First-principles data

Within HISS, Si dangling bond with two Si and one O back bonds near the Si(001)/HfO2 interface (0.4 Å into the Si from interface 1, the upper (001) face of Si against HfO2, total charge 0, reaction: Si-H + H′2 → Si-H′ + HH′) (remark: one path at one site in one model; the same calculation in HSE06 missed its lab check) is found to have a forward barrier of 2.24 eV.

Within r2SCAN+rVV10, an O vacancy near the interface of amorphous HfO2 on single-layer WS2 (1.6 Å into the amorphous HfO2 from interface 2, total charge +1, reaction: H in the O vacancy → the vacancy + H on a nearby anion) (remark: one path at one site in one model; may include a change elsewhere in the stack; not checked against measurements) is found to have a forward barrier of 2.63 eV.

Within HISS, the •Ge≡Ge3 defect near the HfO2/Ge(001) interface (0.6 Å into the Ge from interface 1, the upper (001) face of Ge against HfO2, total charge +1, reaction: Ge-H + H on an anion → bare Ge + H2) (remark: one path at one site in one model; an end point may not be fully relaxed; may include a change elsewhere in the stack; more than one step, with one saddle converged; the path dips below its start; not checked against measurements) is found to have a forward barrier of 2.40 eV.

A Si dangling bond (backed by three Si, a model of the Pb1 centre) near the interface of interface model 2 of SiO2 on Si(001) (1.1 Å into the Si from interface 2, total charge 0, reaction: Si• + H2O → Si-OH + H) was studied in LC-ωPBE (remark: one path at one site in one model; the released atom ends up bonded, not free; not checked against measurements), where its forward barrier equals 1.16 eV, its reverse barrier equals 0.94 eV and its reaction energy (final less initial state) equals 0.22 eV.

a V_O defect in the vicinity of the interface between a-Al2O3 and the (11-20) surface of ZnO (5.5 Å into the ZnO from interface 1, total charge +2, reaction: H in the O vacancy + H on a nearby anion → the vacancy + H2) was studied in r²SCAN (remark: one path at one site in one model; the reactants have a lower arrangement; not checked against measurements), where its forward barrier equals 1.07 eV and its reaction energy (final less initial state) equals 0.66 eV.

a regular Si-Ge bond near the interface of SiO2 on Ge(001) (0.2 Å into the amorphous SiO2 from interface 2, total charge 0, reaction: Si-Ge + H2O → Si-OH + H-Ge) was studied in HISS (remark: one path at one site in one model; the bonds that change differ from those named; not checked against measurements), where its forward barrier equals 1.12 eV, its reverse barrier equals 1.14 eV and its reaction energy (final less initial state) equals -0.02 eV.

Within HISS, Ge dangling bond with two Ge and one O back bonds near the Ge(001)/Al2O3 interface (0.9 Å into the Ge from interface 1, the upper (001) face of Ge against Al2O3, total charge 0, reaction: Ge• + HCl → Ge-Cl + H) (remark: one path at one site in one model; the released atom ends up bonded, not free; not checked against measurements) is found to have a forward barrier of 0.30 eV, a reverse barrier of 1.35 eV and a reaction energy (final less initial state) of -1.04 eV.

a Si dangling bond (backed by three N) near the interface of Si3N4 on the polar faces of Al0.25Ga0.75N (1.0 Å into the amorphous Si3N4 from interface 2, the N face, (000-1), of Al0.25Ga0.75N against Si3N4, total charge 0, reaction: Si-H + H′2 → Si-H′ + HH′) was studied in r²SCAN (remark: one path at one site in one model; not checked against measurements), where its forward barrier equals 1.74 eV, its reverse barrier equals 2.44 eV and its reaction energy (final less initial state) equals -0.70 eV.

a near-interface Ga dangling bond with three N back-bonds at SiO2 on both polar faces of Al0.25Ga0.75N (0.6 Å into the Al0.25Ga0.75N from interface 1, the metal face, (0001), of Al0.25Ga0.75N against SiO2, total charge 0, reaction: Ga-H → bare Ga + H on a nearby anion) was studied in HISS (remark: one path at one site in one model; not checked against measurements), where its forward barrier equals 2.07 eV.

a Ga dangling bond back-bonded to three N atoms near the SiO2/GaN(1-100) interface (0.7 Å into the GaN from interface 2, total charge +1, reaction: Ga-H + H on an anion → bare Ga + H2) was studied in r²SCAN (remark: one path at one site in one model; the reactants have a lower arrangement; not checked against measurements), where its forward barrier equals 0.03 eV and its reaction energy (final less initial state) equals -0.26 eV.

an O-vacancy center near the dielectric/semiconductor interface of HfO2/SiO2/s-Si0.75Ge0.25(001) (strained to Si) (1.2 Å into the amorphous SiO2 from interface 1, the upper (001) face of Si0.75Ge0.25 against SiO2, total charge 0, reaction: Si-Si + H2O → Si-OH + H-Si) was studied in r2SCAN+rVV10 (remark: one path at one site in one model; may include a change elsewhere in the stack; not checked against measurements), where its forward barrier equals 0.62 eV, its reverse barrier equals 2.53 eV and its reaction energy (final less initial state) equals -1.91 eV.

a Ge dangling bond with two Ge and one Si back-bond near the SiO2/Si0.25Ge0.75(001) interface, the Si0.25Ge0.75 relaxed (0.5 Å into the Si0.25Ge0.75 from interface 2, total charge 0, reaction: Ge-H + H2O → Ge-OH + H2) was studied in RPBE (remark: one path at one site in one model; not checked against measurements), where its forward barrier equals 1.99 eV.

Within HISS, V_O near the HfSiO4/Si(001) interface (7.1 Å into the amorphous HfSiO4 from interface 1, the upper (001) face of Si against HfSiO4, total charge +1, reaction: H in the O vacancy → the vacancy + H on a nearby anion) (remark: one path at one site in one model; not checked against measurements) is found to have a forward barrier of 2.96 eV.

A Si dangling bond (backed by two Si and one Ge, a model of the Pb1 centre) near the interface of SiO2/Si0.5Ge0.5(001) interface with the Si0.5Ge0.5 strained to Si (1.0 Å into the Si0.5Ge0.5 from interface 1, total charge 0, reaction: Si-H → H in one of that atom's back bonds) was studied in r²SCAN (remark: one path at one site in one model; the same calculation in HSE06 missed its lab check), where its forward barrier equals 1.88 eV.

an intact O site in the near-interface region of amorphous SiO2 on β-Ga2O3(-201) (1.0 Å into the β-Ga2O3 from interface 1, total charge +1, reaction: O-H → H on another O, sought towards the channel's middle) was studied in r²SCAN (remark: one path at one site in one model; not checked against measurements), where its forward barrier equals 1.85 eV, its reverse barrier equals 1.88 eV and its reaction energy (final less initial state) equals -0.03 eV.

a Si dangling bond (backed by three C) near the interface of nitrided SiO2 on the polar faces of 4H-SiC (0.7 Å into the 4H-SiC from interface 1, the Si face, (0001), of 4H-SiC against nitrided SiO2, total charge 0, reaction: Si-F + H2O → Si-OH + HF) was studied in r2SCAN+rVV10 (remark: one path at one site in one model; an end point may not be fully relaxed; the path dips below its start; not checked against measurements), where its forward barrier equals 1.24 eV and its reaction energy (final less initial state) equals -0.24 eV.